hydroxylated (101) face of α-cristobalite SiO2 with 4.9 OH nm⁻² present as single silanols, gain peak (mostly the umbrella of CH3 bonded to Si) in the infrared difference spectrum (after less before, reacting groups only, field normal to the surface, 20 cm-1 line width) of the step O-H* + SiMe3(OMe) → O-SiMe2(OMe)* + CH4, slab model with a cell area of 1.6 nm² | r²SCAN+rVV10 (remark: not checked against measurements; the product may have lower forms) | IR intensity increase ΔI per cell, as one line of the same peak height: 41 km/mol
amorphous Ga-Zn oxide (Ga:Zn = 1:5), O atom (bonded to 1 Ga and 3 Zn; 2.91 Å from the defect) (the lower in coupling of 2 such) at interstitial H (charge -1; as a hydroxyl; nearest metals Ga at 2.2 Å, Ga at 2.5 Å, Zn at 2.6 Å, Zn at 2.6 Å and Zn at 2.9 Å) | LAK on r²SCAN geometries (remark: such values missed their lab check; a learned potential made the glass; it may ionize in a larger cell; metals trap two of the electrons, and in HSE06 such forms are almost never as stable as charge +1) | electric quadrupole coupling constant C_Q of the O-17 nucleus: -3.55 MHz
Nb atom dissolved interstitially in amorphous Ti42Si8N50, initially placed in the largest voids and relaxed, averaged over sites | RPBE on r²SCAN geometries (remark: the same calculation in r2SCAN missed its lab check; a learned potential made the glass; some hops end in hardly any well; single hops understate the barrier to diffusion) | minimum migration energy for one hop: 1.34 eV | solution energy at the transition state of the lowest-barrier hop (bulk Nb reference): 1.27 eV
a free-standing (101) film of 8 cation layers cut from polar orthorhombic (Pca21) Hf0.5Zr0.5O2, polar axis c, Hf and Zr in alternate planes, with 1 × (O replaced by 2 Cl) on each face per 37 Å² cell | r²SCAN+rVV10 (remark: not checked against measurements; it may have no barrier to the lower form; only metastable) | effective coordination number (ECoN) of cation layer 7 from the positive polar face: 6.2 | effective coordination number (ECoN) of cation layer 8 from the positive polar face: 5.7
monoclinic hafnium(IV) oxide in P21/c, pair made of oxygen-site sulfur and hafnium-site lutetium (SO–LuHf), charge +1, on the O site with 3 Hf at 2.04 to 2.14 Å, atom: Lu with 6 O at 2.09 to 2.28 Å and 1 S at 2.69 Å, part of the defect | PBEsol ΔSCF on r²SCAN geometries (remark: such values missed their lab check, which had only other elements) | Lu 4d core-level shift with respect to Lu_Hf in the -1 charge state: 0.81 eV
bare β-Si3N4(0001), N atom (in C11H22HfN3; bonded to 2 C and Hf, and to Si of the surface; one of 2 alike) of reacted HfCp(NMe2)3 (split into C11H22HfN3 (on N and Si) and H (on N)), coverage 0.67 per nm² | r²SCAN ΔSCF on r²SCAN+rVV10 geometries (remark: its lab check passed, but had no case like this; the surface is metastable, as it has a lower form; other products may be lower) | EB(N 1s) (adsorbate-free surface E_vac = 0, calibrated to one experimental line): 404.63 eV | N 1s BE shift from the substrate signal: 1.99 eV | initial-state N 1s chemical shift referenced to the substrate signal: 1.87 eV | final-state contribution to the N 1s core-level shift relative to the substrate peak: 0.12 eV
cubic diamond (carbon), substitutional yttrium (YC), charge 0, spin 1/2, about Cs symmetry, nucleus: C with 4 C at 1.50 to 1.59 Å and 1 Y at 2.39 Å, 1.5 Å from the atom with the most spin, mean of 2 alike | r²SCAN on HSE06 geometries (remark: in a test radical the isotropic part was over 25% off the all-electron value) | ¹³C isotropic hyperfine parameter a_iso: -12.0 MHz | ¹³C anisotropic hyperfine parameter b (A∥ = a + 2b): 1.20 MHz
amorphous mixed oxide of indium, gallium and zinc in the atomic proportions 1:4:1, O atom (bonded to 2 Ga and 1 Zn; 3.32 Å from the defect) at an O vacancy (charge 0; the missing O was bonded to 2 Ga and 1 Zn; nearest metals Ga at 1.5 Å, Ga at 1.6 Å, Zn at 2.7 Å, Ga at 3.0 Å and Ga at 3.5 Å) | LAK on r²SCAN geometries (remark: such values missed their lab check; a learned potential made the glass) | electric quadrupole coupling constant C_Q of the O-17 nucleus: 2.89 MHz